Calculations on the FeZr$_{6}$Br$_{12}$ (21$\bar{3}$1) surface [R$\bar{3}$] with r2SCAN+rVV10 yield a vacuum work function of 3.56 eV.